Compound, Case, Method, Average Bader charge per N atom [e]
"wurtzite AlN alloyed with Mg and Ti at 8.33% and 8.33% of the cation sites, respectively", "(0001) epitaxial film, -2% biaxial strain, alloy modeled by one Al40Mg4Ti4N48 SQS", r2SCAN+rVV10, -2.40